With r2SCAN, we obtain for orthorhombic CoPt6Ni5 intermetallic in Cmmm, #65 (remark: doubtful: it includes the strain energy of another functional's geometry) a formation energy of -0.13 eV per atom.
With v2-sregTM, we obtain for tetragonal W2CoPtNi2 intermetallic in P4mm, #99 a density of electronic states g(E) within roughly 0.2 eV on either side of the Fermi level of 0.971 states/eV per atom, a spin polarization near the Fermi level of -22.81 % and a largest on-site spin moment of 1.149 μ_B.
Calculations on trigonal SnPb3STe3 in P3m1, #156 with PBEsol yield a hole eff. mass (directional harmonic avg.) of 0.161 m_e.
Calculations on Ca2CdSeO6 in Fm-3m with SevenNet-0 (machine-learned potential) yield a softest optical mode frequency at q = 0 (negative if unstable) of -219.7 cm^-1.
Calculations on MoCrGaC in P-3m1 with RPA@r2SCAN yield a formation energy of -0.15 eV per atom.
Calculations on rhombohedral ordered Cd0.25Hg0.75S in R3m, #160 (+0.8% strain applied along the [1-100] axis) with r2SCAN yield an average transverse strain of -0.301 %.
With MACE-MPA-0 (machine-learned potential), we obtain for rhombohedral Nb2PtCo3 intermetallic in R-3m, #166 an elastic stiffness coefficient c44 of 77.06 GPa, a VRH Poisson's ratio of 0.347, a longitudinal sound velocity v_l (polycrystalline) of 5.465 km s⁻¹, a polycrystalline shear wave velocity of 2.648 km s⁻¹ and a Debye temperature from elastic constants of 369.7 K.
Calculations on wurtzite ZnO in P63mc (+0.75% shear strain between [11-20] and [1-100]) with r2SCAN yield a hole eff. mass (directional harmonic avg.) of 0.579 m_e, a strain energy of 0.101 meV/atom and a τ_shear of 0.318 GPa. Experimentally, unstrained ZnO (P63mc) has a hole mass of 0.59 m_e (overall value).